DFT results

PBE0-D3(BJ)/SMD//B3LYP-D4 with no outer waters gives the aqueous conversion of [Cu(C2F3O2)(H2O)3] (distorted tetrahedral, singlet, ligand bound by 1 carboxyl O) to [Cu(C2F3O2)(H2O)] (linear, singlet, ligand bound by 1 carboxyl O) (balanced by liquid water; ligand, in any protonation state: trifluoroacetate) (remark: not checked against measurements) a standard Gibbs energy change at 25 °C of -15.1 kJ/mol.

HSE06 ΔSCF on r²SCAN geometries gives a F–S defect pair (F_i–S_O) in monoclinic hafnium(IV) oxide in #14 (charge -1, on the O site with 3 Hf at 2.04 to 2.14 Å, atom: F with 3 Hf at 2.14 to 2.55 Å, 5 O at 2.26 to 2.58 Å and 1 S at 2.61 Å, part of the defect) (remark: such values missed their lab check, which had only other elements) a core-level F 1s binding-energy shift (relative to F on O's site at charge +1) of -2.28 eV.

rev-vdW-DF2 gives Si3H8 adsorbed on Mo/Si-terminated tetragonal MoSi2(110) (remark: an adsorbate has partly split) a zero-point energy change on adsorption of -0.07 eV, a net Bader charge on the adsorbate of -0.66 e, a work function change on adsorption (one adsorbate per 1.25 nm²) of 0.17 eV and a highest harmonic wavenumber of the adsorbate of 2126 cm-1.

r²SCAN+rVV10 predicts that a shorted capacitor of polar (Pca21) Hf0.5Zr0.5O2 (001) between Ta-ended TaN(111) electrodes (8 cation planes thick, ordered alloy, rock-salt TaN strained to fit the film, abrupt single-domain model, polarization counted from cubic fluorite, planes counted from the interface that the polarization points away from) (remark: not checked against measurements; an electrode reconstructed) has a mean cation Bader charge in cation plane 1 of 2.32 e, a mean cation Bader charge in cation plane 2 of 2.66 e, a mean cation Bader charge in cation plane 3 of 2.67 e, a mean cation Bader charge in cation plane 4 of 2.67 e, a mean cation Bader charge in cation plane 5 of 2.67 e and a mean cation Bader charge in cation plane 6 of 2.67 e.

harmonic transition-state theory on RPBE//rev-vdW-DF2 gives the reaction Rh(hfac)(CO)2* + O* → Rh(hfac)(CO)* + CO2* on Rh(111) (hfac: hexafluoroacetylacetonate) (remark: the saddle is only one stage's, and another may be higher; DFT didn't follow the whole path) a log10 of the forward rate constant in s⁻¹ (200 °C, per site at unit coverages) of -2.2, a log10 of the forward rate constant in s⁻¹ (300 °C, per site at unit coverages) of 0.4, a log10 of the forward rate constant in s⁻¹ (400 °C, per site at unit coverages) of 2.3 and a log10 of the backward rate constant in s⁻¹ (300 °C, per site at unit coverages) of 0.1.

ωB97M-V without VV10//ωB97X-D3(BJ) gives gaseous MoCl4(OH) (name: tetrachloro(hydroxo)molybdenum) a dipole moment of 1.52 D.

rev-vdW-DF2 gives Mo(N(CH3)2)3(NH) adsorbed on Mo/N-terminated β-Mo2N(001) (remark: this method missed its lab check) a formation energy (against Mo(s), CH4(g), NH3(g) and H2(g)) of 2.20 eV.

r²SCAN+rVV10 gives single Li atom on freestanding GaS monolayer with one S vacancy in the top S layer (at the transition state for crossing the sheet) a deformation energy of the sheet of 1.27 eV.

r2SCAN meta-GGA predicts that near-interface N vacancy in Si3N4/Si(001) (a-Si3N4 side, 0.3 Å from interface 1, site with 3 Si nearest neighbors) (remark: one site in one model; the carrier is trapped on other atoms nearby; the defect moves or rebonds away from this site; not converged with the cell's size; the same calculation in HSE06 missed its lab check) has a transition level above valence band of Si (0/-1) of 0.27 eV.

scalar-relativistic PBE0 predicts that a single gas-phase pair of neutral O and Na atoms (collision: head-on, energy: CM frame, electronic state: lowest found) (remark: not checked against measurements) has a distance of closest approach (at 1 eV) of 1.424 Å, a distance of closest approach (at 3 eV) of 1.340 Å, a distance of closest approach (at 10 eV) of 1.170 Å, a distance of closest approach (at 30 eV) of 0.905 Å, a distance of closest approach (at 100 eV) of 0.648 Å and a distance of closest approach (at 300 eV) of 0.4647 Å.

r2SCAN meta-GGA predicts that a Zn atom (bonded to 5 O at 1.91 to 2.21 Å) in a-InGaZnO4 at a low density of 5.24 g/cm³ (defect-free, melt-quenched sample 1) (remark: such values missed their lab check; a learned potential made the glass) has a quadrupole coupling C_Q of ⁶⁷Zn of -27.6 MHz and a field-gradient asymmetry η of 0.86.

HSE06 ΔSCF on r²SCAN+rVV10 geometries predicts that a surface Al atom (bonded to 4 O; 3.0 Å below the surface's top heavy atom; one of 4 alike) of amorphous Al2O3 with 7.2 OH groups/nm² (remark: one small patch, and a learned potential made the glass; the surface is metastable, as it has a lower form) has a core-level Al 2p3/2 binding-energy shift (relative to the substrate's own line) of 0.12 eV.

r²SCAN ΔSCF on r²SCAN+rVV10 geometries predicts that a surface Mo atom (bonded to H and 10 Mo; level with the adsorbate-free surface's top heavy atom; one of 2 alike) beside reacted HexSH (split into C6H13S (on Mo) and H (on Mo)) on clean (110) surface of molybdenum (θ = 0.89 nm⁻²) (remark: its lab check passed, but had no case like this; other products may be lower) has a core-level Mo 3d5/2 binding energy (from the Fermi level, calibrated to one measured line) of 227.74 eV, a core-level Mo 3d5/2 binding-energy shift (relative to the substrate's own line) of -0.16 eV, an initial-state part of the Mo 3d5/2 shift (relative to the substrate's own line) of -0.02 eV and a final-state (screening) part of the Mo 3d5/2 shift (relative to the substrate's own line) of -0.14 eV.

harmonic transition-state theory on optB88-vdW//rev-vdW-DF2 gives the hydrogen transfer step MeC(NiPr)2* + CH3CH2OH* → MeC(NiPr)(NHiPr)* + CH3CH2O* on Cu(111) (HiPr-amd: N,N'-diisopropylacetamidine, iPr-amd: N,N'-diisopropylacetamidinate) (remark: the same calculation in rev-vdW-DF2 missed its lab check on barriers) a log10 of the forward rate constant in s⁻¹ (200 °C, per site at unit coverages) of 11.4, a log10 of the forward rate constant in s⁻¹ (300 °C, per site at unit coverages) of 11.3, a log10 of the forward rate constant in s⁻¹ (400 °C, per site at unit coverages) of 11.2 and a log10 of the backward rate constant in s⁻¹ (300 °C, per site at unit coverages) of 9.4.

ωB97M-V//r²SCAN+rVV10 with a CCSD(T) cluster correction predicts that the etch step (*NH)2(*O)SiF + HF(g) + HF(g) → (*NH)(*O)SiF2···*NH2 + HF(g) (HF adding across the Si-N back bond, with a second HF as the proton's relay; NH in place of two of the site's O neighbours) on α-cristobalite SiO2(101) with 4.9 single Si-OH groups per nm² (simulation cell with a 1.63 nm² cross-section parallel to the surface) (remark: not checked against measurements; a better way to the gas may need less) has a desorption energy of the gaseous product of 0.59 eV.

ωB97M-V//ωB97X-D3(BJ) predicts that gaseous Sb(CF3)Cl2 (name: dichloro(trifluoromethyl)antimony) has a change in the cation's energy on relaxing from the neutral's geometry of -0.53 eV and a change in the anion's energy on relaxing from the neutral's geometry of -1.48 eV.

HSE06 hybrid DFT predicts that TlTe in I4/mcm (r2SCAN structure) (remark: without dispersion, so weakly bound layers or chains may lie too far apart) has a ballistic conductance per area (across the (001) plane) of 0.217 ×10¹⁵ S/m², a ballistic conductance per area (across the (100) plane) of 0.0691 ×10¹⁵ S/m², a ballistic conductance per area (across the (110) plane) of 0.0703 ×10¹⁵ S/m², a ballistic conductance per area (across the (101) plane) of 0.200 ×10¹⁵ S/m² and a ballistic conductance per area (across the (111) plane) of 0.187 ×10¹⁵ S/m².

r²SCAN (VASP) gives H in an interstitial site at the intrinsic (111) stacking fault in germanium in #227 (defect charge +1, most favorable bulk site taken as zero) (remark: not checked against measurements) a site energy (13.1 Å from the fault's middle, beside 2 Ge) of 0.008 eV.

r2SCAN meta-GGA predicts that Al-site Mg (Mg_Al) in wurtzite aluminium nitride (net charge -1 e) has a distance from Mg to N (the 3 nearest N) of 2.02 Å, a stretching force constant between Mg and N (the 3 nearest N) of 6.7 eV/Å², a distance from Mg to N (the 4th nearest N) of 2.05 Å and a stretching force constant between Mg and N (the 4th nearest N) of 5.5 eV/Å².

LC-ωPBE-D3(BJ)/SMD//B3LYP-D4 gives the Si–N bond-breaking reaction between HF2⁻ and Si(NH2)2-NH in the Si3N4 model ring Si(NH2)2NH(SiH2NH)2 under aqueous conditions (explicit solvation by 3 further H2O, 1 mol dm⁻³ etchant, by an associative mechanism) (remark: this method missed its lab check) a Gibbs energy of the reactant complex relative to the separated reactants (25 °C) of 17.4 kJ/mol, a Gibbs energy of the first transition state relative to the separated reactants (Si-F forms, 25 °C) of 34.2 kJ/mol, a Gibbs energy of the first intermediate relative to the separated reactants (adduct, 25 °C) of 4.8 kJ/mol, a Gibbs energy of the second intermediate relative to the separated reactants (adduct, 25 °C) of 45.2 kJ/mol, a Gibbs energy of the third intermediate relative to the separated reactants (adduct, 25 °C) of 18.7 kJ/mol and a Gibbs energy of the fourth transition state relative to the separated reactants (Si-N breaks, 25 °C) of 26.9 kJ/mol.

DFT (PBEsol) gives PtYSi in #62 (r²SCAN meta-GGA geometry, axes labelled c, a, b from longest to shortest) a mean Fermi velocity of 5.40 ×10⁵ m/s.

HSE06 hybrid DFT gives normal Zn-O bond near the interface of a-HfO2 on a-In3GaZn2O8 (0.9 Å into the amorphous HfO2 from interface 1, total charge 0, reaction: Zn-O + H2 → Zn-H + H-O) (remark: one path at one site in one model; the bonds that change differ from those named; not checked against measurements) a forward barrier of 1.08 eV, a reverse barrier of 1.00 eV and a reaction energy (final less initial state) of 0.08 eV.

transition-state theory on r²SCAN+rVV10 predicts that tricarbonyl(trimethylenemethane)ruthenium adsorbed on a full inhibitor layer of 3-hexyne (bound by hexyne → C6H9* + ½ H2; 3.4 per nm²) on bare cobalt(0001) (cell footprint 1.47 nm²) (remark: not checked against measurements; with estimated vibrations) has a log10 of the rate constant of molecular desorption in s⁻¹ (150 °C) of 12.8.

LAK gives argentic oxide in #131 (r2SCAN lattice parameters and atomic positions) a mean Fermi velocity of 4.01 ×10⁵ m/s.